* bilayer of boron phosphide on WSSe (S-W-Se from the bottom) with its upper layer shifted 5/6 of the cell's long diagonal from AbA Ac stacking, sites lettered from the bottom, anions in capitals, strained to a common lattice, AbA Ba is at 1/3: r²SCAN+rVV10 (remark: not checked against measurements) total energy relative to AbA Ba stacking 7.97 meV per unit cell, van der Waals gap (distance between facing atomic planes) 3.711 angstrom, electrostatic potential difference (vacuum above minus vacuum below) 793.2 mV